Calculated properties

crystal  case  functional  remark  result
hydrolysis of the Si-Si bond in Si(OH)$_3$-SiH(SiH$_3$)$_2$ (a cluster model of silicon) in aqueous solution  3 additional explicit water molecules, pure water, associative mechanism  PBE0-D3(BJ)/SMD//B3LYP-D4  this method missed its lab check; in ωB97M-V/SMD it lies below a neighboring minimum, so is no barrier from that side  ΔG of TS1 for Si-O bond formation at 25 °C with respect to the separate reactants 57.2 kJ/mol; TS3 free energy referenced to the free reactants (H transfer, 25 °C) 39.3 kJ/mol
oxidative reaction of the ClO⁻ ion with the Ge–Ge linkage of GeH$_2$(OH)–GeH$_3$ (a molecular model of germanium) in aqueous medium  microsolvated by 3 additional H2O, c(etchant) = 1 mol/L, oxidation in multiple steps  ωB97M-V/SMD//B3LYP-D4  this method missed its lab check; no saddle was found, so a constrained structure stands in for it; in ωB97M-V/SMD it lies below a neighboring minimum, so is no barrier from that side  ΔG of TS1 for Ge-O bond formation at 25 °C with respect to the separate reactants 29.7 kJ/mol
F⁻-induced Ge–Si bond scission in the SiGe model cluster Ge(OH)F$_2$-SiH$_3$ in water  with 3 extra explicit water molecules and 1 M etchant, via an associative route  ωB97M-V/SMD//B3LYP-D4  this method missed its lab check; no saddle was found, so a constrained structure stands in for it  ΔG of TS1 for Ge-F bond formation at 25 °C with respect to the separate reactants 22.9 kJ/mol
Si–Si bond scission by aqueous HF$_2$⁻ in SiH$_2$(OH)-Si(SiH$_3$)$_2$GeH$_3$ (SiGe cluster model)  with 3 extra explicit water molecules and 1 M etchant, via an associative route  PBE0-D3(BJ)/SMD//B3LYP-D4  this method missed its lab check; no saddle was found, so a constrained structure stands in for it  ΔG of TS1 for Si-F bond formation at 25 °C with respect to the separate reactants 59.3 kJ/mol; Gibbs free energy of TS2 (Si–Si bond cleavage) relative to the separated reactants at 25 °C 38.9 kJ/mol
the aqueous cleavage of the Sn-N bond of Sn(OH)3-NHSn(OH)3 (a cluster model of the oxidised surface of a nitride of Sn) by H2O2 (keeping its O-O bond)  3 further explicit waters, etchant at 1 mol/L, a path on which the metal first binds the new group  ωB97M-V/SMD//B3LYP-D4  this method missed its lab check; includes the metal's uptake of water; the metal may hold too few waters; forms with a further bridge, which can be much lower, were left out  free energy of TS1 (Sn–O formation with H transfer) relative to the isolated reactants at 25 °C -74.1 kJ/mol; G$_{rel}$ of the intermediate after coordination of a new non-water ligand to the metal and before bond cleavage (25 °C, reference: separated reactants) -93.8 kJ/mol; G(TS2) − G(separated reactants) for Sn–N bond breaking with H transfer at 25 °C -34.8 kJ/mol; free energy of the product complex with respect to the isolated reactants at 25 °C -105.6 kJ/mol
the aqueous cleavage of the Si-C bond of SiF3-C≡CH (a cluster model of a low-k film, as made or after a plasma) by water  3 further explicit waters, in pure water, associative path  DLPNO-CCSD(T)/CBS//B3LYP-D4 plus ωB97M-V/SMD solvation  this method missed its lab check; no saddle was found, so a constrained structure stands in for it; in ωB97M-V/SMD it lies below a neighboring minimum, so is no barrier from that side  ΔG of TS1 for Si-O bond formation at 25 °C with respect to the separate reactants 20.6 kJ/mol
the aqueous oxidation of the Si-Si bond of Si(OH)-Si at a corner of a ten-atom cage cut from silicon and capped with H, as on a (111) face (a cluster model of silicon) by H2SO5  3 further explicit waters, etchant at 1 mol/L, its parts already together, multistep oxidation  LC-ωPBE-D3(BJ)/SMD//B3LYP-D4  this method missed its lab check; in ωB97M-V/SMD it lies below a neighboring minimum, so is no barrier from that side  ΔG$_{TS1}$ vs. isolated reactants (Si–O bond making plus 2 H transfers, T = 25 °C) 81.3 kJ/mol
reaction in water in which HO$_2$⁻ retains its O–O bond while cleaving the Ga–O bond of a Ga(OH)$_2$(H$_2$O)-OGa(OH)$_2$(H$_2$O) cluster used to model Ga$_2$O$_3$  explicit solvation by 3 further H2O, 1 mol dm⁻³ etchant, mechanism in which the metal first coordinates the new ligand  r2SCAN-D4/SMD//B3LYP-D4  this method missed its lab check; includes the metal's uptake of water; the metal may hold too few waters; forms with a further bridge, which can be much lower, were left out  free energy of TS1 (Ga–O formation with H transfer) relative to the isolated reactants at 25 °C -32.6 kJ/mol; G$_{rel}$ of the intermediate after coordination of a new non-water ligand to the metal and before bond cleavage (25 °C, reference: separated reactants) -59.2 kJ/mol; G$_{rel}$(TS2) at 25 °C (Ga–O bond rupture, isolated reactants = 0) -24.1 kJ/mol
bond-cleaving attack of HF, accompanied by H$_3$PO$_4$, on the Si–N bond of the Si3N4 cluster model Si(NHSiH$_3$)$_2$F-NHSiH$_3$ in water  extra explicit H2O: 3, etchant: 1 mol/L, preassociated, mechanism: associative  PBE0-D3(BJ)/SMD//B3LYP-D4  this method missed its lab check; no saddle was found, so a constrained structure stands in for it  ΔG of TS1 for Si-F bond formation at 25 °C with respect to the separate reactants 39.3 kJ/mol
Si–N bond cleavage in the silicon nitride cluster model Si(NHSiH$_3$)$_2$(OH)-NHSiH$_3$ by F⁻ with NH$_4$⁺ in aqueous solution  extra explicit H2O: 3, etchant: 1 mol/L, preassociated, mechanism: associative  ωB97M-V/C-PCM//B3LYP-D4  this method missed its lab check  ΔG of TS1 for Si-F bond formation at 25 °C with respect to the separate reactants 49.7 kJ/mol; free energy of intermediate 1 (adduct) at 25 °C with respect to the separated reactants 34.8 kJ/mol; Gibbs free energy of the second transition state (H transfer) relative to the separated reactants at 25 °C 48.8 kJ/mol; relative Gibbs energy of the adduct INT2 (25 °C, separated reactants as zero) 18.2 kJ/mol; Gibbs free energy of TS3 (Si-N bond cleavage) relative to the separated reactants at 25 °C 23.1 kJ/mol
wet-etch step in which H$_3$PO$_4$ in water breaks the In-N bond of the InN cluster model In(OH)$_2$(H$_2$O)-NHIn(OH)$_2$(H$_2$O)  explicit solvation by 3 further H2O, 1 mol dm⁻³ etchant, mechanism in which the metal first coordinates the new ligand  LC-ωPBE-D3(BJ)/SMD//B3LYP-D4  this method missed its lab check; includes the metal's uptake of water; the metal may hold too few waters; forms with a further bridge, which can be much lower, were left out  ΔG of TS1 for In-O bond formation at 25 °C with respect to the separate reactants -66.3 kJ/mol; G$_{rel}$ of the intermediate after coordination of a new non-water ligand to the metal and before bond cleavage (25 °C, reference: separated reactants) -110.4 kJ/mol; G(TS2) − G(separated reactants) for In–N bond breaking with H transfer at 25 °C -30.0 kJ/mol; free energy of the product complex with respect to the isolated reactants at 25 °C -121.4 kJ/mol